DFT results

Q: What does r²SCAN+rVV10 give for 121Sb Mössbauer spectroscopy of Sr₆SbP₂I₃ (C2/m)?
A: The δ_IS (Sb, rel. to InSb) is 1.55 mm/s, the Sb quadrupole interaction eQV_zz is -2.20 mm/s, the V_zz(Sb) is 5.03 ×10²¹ V/m² and the electric field gradient asymmetry η at the antimony nucleus is 0.02.